Compound & Symmetry & Functional & Remark & Result \\
\hline
tetragonal Mg3PtAu2 & P4/mmm & r2SCAN & without LO-TO splitting & maximum zone-center phonon frequency (no LO-TO splitting) 297 cm^-1 \\
monoclinic Ta5Ni & C2/m & WC & - & mean density of states in a window of roughly ±0.2 eV centred on EF 0.898 states/eV per atom \\
monoclinic Al2Te2S3 & C2/m & HSE06+D3 & - & mean atomic volume 26.5 Å^3/atom \\
orthorhombic NbTa5Mo6 & Immm & r2SCAN & - & mean density of states in a window of roughly ±0.4 eV centred on EF 0.730 states/eV per atom \\